We ran PET-OMat-S (machine-learned potential) on K5CuSe3 (P-62m) and found that its elastic stiffness c11 is 26.05 GPa, its elastic stiffness c12 is 21.73 GPa, its elastic stiffness c13 is 1.38 GPa, its elastic stiffness c33 is 27.17 GPa and its elastic stiffness c44 is -1.84 GPa.

When LiNbS3 (R3c) is calculated with PBE (remark: doubtful: the cell is unstable against strain in DFT), the elastic stiffness c11 is 78.28 GPa, the elastic stiffness c12 is 30.63 GPa, the elastic stiffness c13 is 28.62 GPa, the elastic stiffness c33 is 77.23 GPa and the elastic stiffness c44 is -2.24 GPa.

We ran PET-OMat-S (machine-learned potential) on Na2CuCl3 (P-3m1) and found that its elastic stiffness c11 is -25.39 GPa, its elastic stiffness c12 is 104.8 GPa, its elastic stiffness c13 is 21.98 GPa, its elastic stiffness c33 is 55.29 GPa and its elastic stiffness c44 is -27.09 GPa.

We ran rev-vdW-DF2 on NaPO3 (sodium metaphosphate) (R3m) (in the AgPO3 lattice) and found that its elastic stiffness c11 is 54.96 GPa, its elastic stiffness c12 is 24.36 GPa, its elastic stiffness c13 is 5.83 GPa, its elastic stiffness c33 is 45.32 GPa and its elastic stiffness c44 is -4.52 GPa.